PdAuSn (R3m, No. 160)
functional: MS-PBEl
remark: doubtful: it includes the strain energy of another functional's geometry
formation enthalpy: -0.3 eV atom⁻¹

Ag<sub>3</sub>AlGa<sub>2</sub>S<sub>6</sub> (P31c, No. 159)
functional: HSEsol
photon energy at which the absorption coefficient reaches 10 μm⁻¹: 2.945 eV
reflectance at 589 nm: 25.61 %
real refractive index (589 nm): 3.050
extinction coefficient k at 589 nm: 0.002
real refractive index (193 nm): 2.480
extinction coefficient k at 193 nm: 1.803

ordered Mn<sub>8</sub>Sn<sub>0.5</sub>Ge<sub>0.5</sub> (C2/m, No. 12), under uniaxial strain of +3.6% in the [010] direction, other dimensions fixed
functional: r²SCAN
remark: doubtful: the average over energy may be far from the value at the Fermi level itself, and can even change the other way
DOS within ~0.4 eV of E<sub>F</sub>: 1.098 states/eV per atom

C<sub>8</sub>H<sub>5</sub>ClN<sub>4</sub> (P-1, No. 2), +1% biaxial strain in (001), no Poisson relaxation
functional: r²SCAN
remark: doubtful: a control may not isolate what it is meant to, or may not be quite as described
average electron effective mass: 2.37 m₀